When the (010) surface of Nb3CN2 [Amm2] (4.6 Å film) is calculated with r²SCAN, the mean nearest-neighbour distance is 2.015 Å, the height difference between the highest and lowest nuclei in the film is 3.484 Å and the min. internuclear distance is 1.986 Å.

We ran PBE+D3(BJ) on an ultrathin sheet of Mo3SSe4Te [Cm] (thickness 1 layer) and found that its mean nearest-neighbour distance is 2.505 Å, its thickness between the outermost atoms is 3.596 Å, its a-axis lattice constant is 3.294 Å and its unit-cell parameter b is 17.08 Å.

We ran GGA-PBEsol on Zr4CrN5(010) surface [Immm] (9.0-Å-thick slab) and found that its mean nearest-neighbour distance is 2.159 Å, its height difference between the highest and lowest nuclei in the film is 7.011 Å and its min. internuclear distance is 2.076 Å.

We ran GGA-PBEsol on Pb4Se3Te(100) surface [C2/m] (14.3-Å-thick slab) and found that its mean nearest-neighbour distance is 2.897 Å, its height difference between the highest and lowest nuclei in the film is 14.10 Å and its min. internuclear distance is 2.757 Å.

We ran PBE+D3(BJ) on an ultrathin sheet of GaSe (gallium selenide) [P-6m2] (4L) and found that its mean nearest-neighbour distance is 2.467 Å, its thickness between the outermost atoms is 28.64 Å and its average layer-to-layer distance is 7.938 Å.

When L21 Ni2MnIn(110) surface (8.6-Å-thick slab) is calculated with GGA-PBE, the mean nearest-neighbour distance is 2.532 Å, the height difference between the highest and lowest nuclei in the film is 7.115 Å and the min. internuclear distance is 2.480 Å.

We ran GGA-PBEsol on In2Al2S5O(100) surface [C2] (18.1-Å-thick slab) and found that its mean nearest-neighbour distance is 2.223 Å, its height difference between the highest and lowest nuclei in the film is 16.74 Å and its min. internuclear distance is 1.897 Å.

When CdBe4S3Se2(11-20) surface [R3m] (3.6-Å-thick slab) is calculated with r²SCAN, the mean nearest-neighbour distance is 2.078 Å, the height difference between the highest and lowest nuclei in the film is 2.711 Å and the min. internuclear distance is 1.998 Å.

When a (11-20) film of CaSi2 (about 12 Å thick, with Sr for the outermost Ca) is calculated with GGA-PBEsol, the mean nearest-neighbour distance is 2.601 Å, the thickness between the outermost atoms is 10.31 Å and the nearest-neighbour distance from a substitution site to the rest of the slab is 3.245 Å.

When CuPt-ordered In2SbAs(11-20) surface (6.8-Å-thick slab) is calculated with GGA-PBE, the mean nearest-neighbour distance is 2.722 Å, the height difference between the highest and lowest nuclei in the film is 5.266 Å and the min. internuclear distance is 2.651 Å.

When a (001) film of In (about 11 Å thick, with Ag for the outermost In) is calculated with GGA-PBEsol, the mean nearest-neighbour distance is 2.942 Å, the thickness between the outermost atoms is 7.780 Å and the nearest-neighbour distance from a substitution site to the rest of the slab is 2.845 Å.

We ran GGA-PBEsol on the (110) surface of CoPtAgAl [F-43m] (6.4 Å film) and found that its mean nearest-neighbour distance is 2.533 Å, its height difference between the highest and lowest nuclei in the film is 4.942 Å and its min. internuclear distance is 2.492 Å.

We ran GGA-PBEsol on the (11-20) surface of FeCoSi4 [R-3m] (5.7 Å film) (remark: doubtful) and found that its mean nearest-neighbour distance is 2.278 Å, its height difference between the highest and lowest nuclei in the film is 3.917 Å and its min. internuclear distance is 2.250 Å.

When AlInN2(11-20) surface [R-3m] (7.6-Å-thick slab) is calculated with DFT-LDA, the mean nearest-neighbour distance is 2.034 Å, the height difference between the highest and lowest nuclei in the film is 6.415 Å and the min. internuclear distance is 1.910 Å.

When chalcopyrite InGaP2(110) surface (4.0-Å-thick slab) is calculated with GGA-PBEsol, the mean nearest-neighbour distance is 2.343 Å, the height difference between the highest and lowest nuclei in the film is 2.684 Å and the min. internuclear distance is 2.286 Å.

We ran GGA-PBE on ZrNiSi2(100) surface [Pmn21] (5.8-Å-thick slab) and found that its mean nearest-neighbour distance is 2.452 Å, its height difference between the highest and lowest nuclei in the film is 4.158 Å and its min. internuclear distance is 2.305 Å.

When the (11-20) surface of TaSiC2 [R3m] (8.0 Å film) is calculated with GGA-PBE, the mean nearest-neighbour distance is 1.912 Å, the height difference between the highest and lowest nuclei in the film is 6.566 Å and the min. internuclear distance is 1.814 Å.

We ran GGA-PBEsol on the (101) surface of Ni2B (dinickel boride) [I4/mcm] (8.0-Å-thick slab) and found that its mean nearest-neighbour distance is 2.035 Å, its height difference between the highest and lowest nuclei in the film is 6.745 Å and its min. internuclear distance is 1.991 Å.

When MnCo(11-20) surface [P-6m2] (8.5-Å-thick slab) is calculated with GGA-PBEsol (remark: doubtful), the mean nearest-neighbour distance is 2.333 Å, the height difference between the highest and lowest nuclei in the film is 7.120 Å and the min. internuclear distance is 2.276 Å.

When an ultrathin sheet of LuLaTe6 [Amm2] (thickness 1 layer) is calculated with PBE+D3(BJ), the mean nearest-neighbour distance is 3.113 Å, the thickness between the outermost atoms is 9.197 Å and the a-axis lattice constant is 4.327 Å.

We ran GGA-PBEsol on Ge3C(11-20) surface [R3m] (5.4-Å-thick slab) and found that its mean nearest-neighbour distance is 2.093 Å, its height difference between the highest and lowest nuclei in the film is 4.794 Å and its min. internuclear distance is 1.907 Å.

We ran GGA-PBEsol on Ga5P2As3(11-20) surface [R3m] (5.9-Å-thick slab) and found that its mean nearest-neighbour distance is 2.389 Å, its height difference between the highest and lowest nuclei in the film is 4.514 Å and its min. internuclear distance is 2.320 Å.

When NaAlSi(100) surface [P4/nmm] (4.1-Å-thick slab) is calculated with DFT-LDA, the mean nearest-neighbour distance is 2.563 Å, the height difference between the highest and lowest nuclei in the film is 2.210 Å and the min. internuclear distance is 2.420 Å.

When the (001) surface of perovskite BaZrS3 [Pnma] (10.5 Å film) is calculated with GGA-PBE (remark: doubtful: a label or description may not fit the structure that was computed), the mean nearest-neighbour distance is 2.612 Å, the height difference between the highest and lowest nuclei in the film is 9.796 Å and the min. internuclear distance is 2.350 Å.